DFT results

We ran DFT-r2SCAN on Ge3 N1 Ti5 (P63/mcm, #193) and found that its resistivity times mean free path along worst axis is 26.9 ×10⁻¹⁶ Ω m².
When Ge1 Pb3 Sn2 Te6 (C2/m, #12) is calculated with r²SCAN+rVV10, the energy above hull is 25 meV/atom, the cohesive energy is 3.27 eV/atom, the density is 7.34 g/cm³ and the formation energy with spin-orbit coupling is -0.278 eV/atom.
When Ag2 F8 Pb1 Rh1 (P2/m, #10) is calculated with DFT-r2SCAN, the magnetisation is 0.067 T and the spin polarisation at Fermi level is -98 %.
When La2 Pd6 Si3 (P-62m, #189) is calculated with DFT-r2SCAN, the unscreened plasma energy of free electrons is 3.13 eV, the least unscreened plasma energy over polarisations is 3.07 eV, the lowest plasmon is 13.35 eV, the plasmonic quality −ε1/ε2 at 633 nm is 0.03, the sunlight absorbed by an opaque piece is 44 % and the daylight through a 10 nm film is 24 %.
When Zr2Mo3Ir (P63/mmc) is calculated with DFT-r2SCAN, the plasma frequency is 4.11 eV, the rms Fermi velocity is 3.69 ×10⁵ m/s, the resistivity times mean free path is 11.6 ×10⁻¹⁶ Ω m², the lowest plasma frequency is 4.03 eV, the highest plasma frequency is 4.27 eV and the resistivity times mean free path along best axis is 10.1 ×10⁻¹⁶ Ω m².
When Ag3 Au1 Sn6 (P21/c, #14) is calculated with DFT-r2SCAN, the resistivity times mean free path along worst axis is 17.8 ×10⁻¹⁶ Ω m².
We ran DFT-r2SCAN on Ni2 Rh7 Y3 (R-3m, #166) (remark: metallic, and in good metals electrons carry most of the heat) and found that its bulk over shear modulus is 2.75, its longitudinal sound speed is 5.31 km/s, its transverse sound speed is 2.63 km/s, its mean sound speed is 2.95 km/s, its Debye temperature is 345 K and its minimum lattice thermal conductivity is 0.91 W/(m K).
When BaAuF6 (P-1) is calculated with DFT-r2SCAN, the mean electron effective mass is 26.00 m_e.